[PBE0-D3(BJ)/SMD//B3LYP-D4] Ge–O bond cleavage in GeH2(SiH3)-OH (a cluster model of SiGe) by HCl in aqueous solution, 3 further explicit waters, etchant at 1 mol/L, its parts already together, associative path (remark: this method missed its lab check): maximum Gibbs energy rise from the reactants or any minimum to a later transition state at 25 °C = 24.1 kJ/mol, log10 of the pseudo-first-order Eyring rate constant per bond in s⁻¹ at 25 °C and 1 mol/L preassociated etchant = 8.6
[PBE0-D3(BJ)/SMD//B3LYP-D4] aqueous cleavage of the Si-O bond of Si(OH)-O at a corner of the cage Si4O6, whose other corners bear H (a cluster model of SiO2) by HF with H3O⁺, 3 further explicit waters, etchant at 1 mol/L, its parts already together, associative path (remark: this method missed its lab check): maximum Gibbs energy rise from the reactants or any minimum to a later transition state at 25 °C = 50.0 kJ/mol, log10 of the pseudo-first-order Eyring rate constant per bond in s⁻¹ at 25 °C and 1 mol/L preassociated etchant = 4.0
[r2SCAN-D4/SMD//B3LYP-D4] Si-N bond breaking by acid hydrolysis (H3O⁺, aqueous) in the Si(NH2)3-NHSi(CH3)3 cluster model of SiCN, 3 further explicit waters, etchant at 1 mol/L, an alternative to the lowest path found, associative path (remark: this method missed its lab check; the vibrations don't confirm a saddle; ωB97M-V's Si-N barriers are far below those from measured etch rates): maximum Gibbs energy rise from the reactants or any minimum to a later transition state at 25 °C = 22.7 kJ/mol
[PBE0-D3(BJ)/SMD//B3LYP-D4] SiH2(SiH3)-SiH3 + OH⁻ + N(CH3)4⁺ (aqueous Si–Si cleavage, Si cluster model), 3 further explicit waters, etchant at 1 mol/L, its parts already together, associative path (remark: this method missed its lab check): maximum Gibbs energy rise from the reactants or any minimum to a later transition state at 25 °C = 59.7 kJ/mol, log10 of the pseudo-first-order Eyring rate constant per bond in s⁻¹ at 25 °C and 1 mol/L preassociated etchant = 2.3
[DLPNO-CCSD(T)/CBS//B3LYP-D4 plus ωB97M-V/SMD solvation] cleavage of the Si–H bond in the Si(SiH3)F2–H cluster model of silicon by F⁻ in aqueous solution, 3 further explicit waters, etchant at 1 mol/L, associative path (remark: this method missed its lab check): Gibbs free energy barrier at 25 °C (largest rise from the reactants or any preceding minimum, including off-path minima) = 100.0 kJ/mol, lg(k/s⁻¹) per bond from Eyring theory at 25 °C and c(etchant) = 1 mol/L = -4.7
[PBE0-D3(BJ)/SMD//B3LYP-D4] the aqueous cleavage of the Sc-O bond of Sc(OH)2(H2O)-OSc(OH)2(H2O) (a cluster model of Sc2O3) by H3PO4, 3 further explicit waters, etchant at 1 mol/L, a path on which the metal first binds the new group (remark: this method missed its lab check; the metal has fewer neighbors than in many solids, so may react far more easily than its film; the metal may hold too few waters; ωB97M-V's barriers on metals are below measured ones; forms with a further bridge, which can be much lower, were left out): maximum Gibbs energy rise from the reactants or any minimum to a later transition state at 25 °C = 47.6 kJ/mol, lg(k/s⁻¹) per bond from Eyring theory at 25 °C and c(etchant) = 1 mol/L = 4.4
[LC-ωPBE-D3(BJ)/SMD//B3LYP-D4] the aqueous cleavage of the Ge-H bond of GeH(GeH3)(OH)-H (a cluster model of germanium) by HF2⁻, 3 further explicit waters, etchant at 1 mol/L, an alternative to the lowest path found, associative path (remark: this method missed its lab check; rough, as a constrained structure stands in for a saddle; ωB97M-V's barriers for Ge and SiGe are far above those from measured etch rates): maximum Gibbs energy rise from the reactants or any minimum to a later transition state at 25 °C = 127.0 kJ/mol
[LC-ωPBE-D3(BJ)/SMD//B3LYP-D4] the aqueous cleavage of the Si-N bond of SiF3-N(SiH3)2 (a cluster model of silicon nitride) by acid hydrolysis with H3O⁺, 3 further explicit waters, etchant at 1 mol/L, an alternative to the lowest path found, associative path (remark: this method missed its lab check; ωB97M-V's Si-N barriers are far below those from measured etch rates): maximum Gibbs energy rise from the reactants or any minimum to a later transition state at 25 °C = 66.9 kJ/mol